NdNbO4 (C2/c), electrons | HSE | Seebeck coefficient α for a doping density of 1e+18/cm³ at 600 K: -707 μV/K | Seebeck coefficient α for a doping density of 1e+19/cm³ at 600 K: -510 μV/K | Seebeck coefficient α for a doping density of 1e+20/cm³ at 600 K: -319 μV/K | Seebeck coefficient α for a doping density of 1e+21/cm³ at 600 K: -154 μV/K